Calculated properties

Compound; Case; Functional; Remark; Stable charge with the Fermi level at the VBM of 4H-SiC [e]; Stable charge with the Fermi level at the CBM of 4H-SiC [e]
interstitial C near the interface of SiO2 on 4H-SiC(1-100); 5.7 Å into the amorphous SiO2 from interface 1, bonded to 1 O + 1 Si at charge +2, bonded to 1 O + 2 Si at charge -2; HSE06; "one site in one model; shallow levels aren't counted; includes a wider rearrangement of the stack"; 2; 0.00